Simulation summary

At the DFT-PBE level, Hf5C2N3 (space group R-3m) ((0001) biaxial strain, ε = +2.4%) shows a unit-cell parameter a of 3.321 Å, a lattice parameter c of 39.08 Å, a D_calc of 12.79 g/cm^3, a mean NN distance of 2.303 Å, a minimum first-shell coordination distance d_min of Hf of 2.286 Å and a longest Hf bond length in the first coordination shell of 2.355 Å.
At the DFT-r2SCAN level, titanium tantalum niobium nitride (TiTa2NbN4) (space group P2/m) (pressure: 6 GPa) shows a unit-cell parameter a of 5.300 Å, a cell length b of 3.066 Å, a lattice parameter c of 5.346 Å, a D_calc of 11.31 g/cm^3, a mean NN distance of 2.156 Å and a minimum first-shell coordination distance d_min of Ta of 2.145 Å.